DFT results

Crystal & Symmetry & expt. & Functional & Remark & Net magnetic moment [μB/atom] \\
\hline
CaLaFe$_{2}$O$_{6}$ & No. 2 & - & r2SCAN & - & 0.00 \\
Ba$_{3}$Ho$_{4}$O$_{9}$ & No. 155 & - & PBEsol & 4f moments left out & 0.00 \\
Cr$_{3}$Ni$_{3}$SiP$_{2}$ & No. 189 & - & r2SCAN & - & 1.05 \\
Mo3Zn5Al4 & I4/mmm & - & r2SCAN & - & 0.00 \\
Ni$_{3}$V$_{2}$S$_{6}$ & No. 148 & - & r2SCAN & - & 0.18 \\
MgRhSi & No. 129 & - & r2SCAN & - & 0.00 \\
Ta$_{3}$RhB$_{4}$ & No. 12 & - & PBE & - & 0.00 \\
iron(II,III) oxide & No. 74 & Fe3O4 (inverse spinel, Fd-3m): saturation moment per atom 0.586 μB (low temperature) & r2SCAN+rVV10 & - & 0.57 \\
AmNiBN & P4/nmm & - & r2SCAN & - & 0.00 \\
Li2CdSnS4 & Pmn21 & - & r2SCAN & - & 0.00 \\
CuCO2F & I-42m & - & r2SCAN+D4 & - & 0.00 \\
NaMn$_{4}$AsS$_{3}$ & No. 25 & - & r2SCAN & - & 0.00 \\
CuOsO$_{3}$ & No. 12 & - & r2SCAN & - & 0.00 \\
Ta$_{2}$MoN$_{3}$ & No. 194 & - & PBE & - & 0.00 \\
NpOF$_{3}$ & No. 160 & - & r2SCAN+D4 & the magnetic order is undecided & 0.40 \\
LiNiCuGa & No. 216 & - & r2SCAN & - & 0.00 \\
cohenite (iron carbide) & - & saturation moment per atom 1.2 μB (cementite, 291 K, average per Fe atom at 18 C) & r2SCAN & - & 1.40 \\
Ag$_{2}$TeI$_{6}$ & No. 12 & - & r2SCAN & - & 0.00 \\
SrPdF$_{6}$ & No. 166 & - & r2SCAN+rVV10 & - & 0.00 \\
defect chalcopyrite zinc aluminum selenide & - & - & PBE & - & 0.00 \\
Na$_{2}$TiS$_{3}$ & No. 12 & - & HSE06 & - & 0.00 \\
La3Ru2Rh4Ga9 & Cmmm & - & r2SCAN & - & 0.00 \\
GdMg$_{3}$ & No. 221 & - & PBE & - & 0.00 \\
TlAsS$_{2}$ & No. 166 & - & PBE & - & 0.00 \\
Li$_{7}$Rh$_{7}$B$_{4}$ & No. 65 & - & PBEsol & - & 0.00 \\
Y$_{4}$MgCu$_{2}$Bi & No. 140 & - & r2SCAN & - & 0.00 \\
NaInTe$_{2}$ & No. 72 & - & r2SCAN+rVV10 & - & 0.00 \\
NaLiBa$_{2}$H$_{6}$ & No. 225 & - & r2SCAN & - & 0.00 \\
Co$_{4}$Rh & No. 87 & - & r2SCAN & - & 1.72 \\
Ru$_{2}$VSb & No. 225 & - & r2SCAN & - & 0.00 \\
Ta$_{4}$Rh$_{5}$Sb$_{5}$ & No. 82 & - & r2SCAN & - & 0.00 \\
Ra$_{2}$BaWO$_{6}$ & No. 225 & - & HSE06 & - & 0.00 \\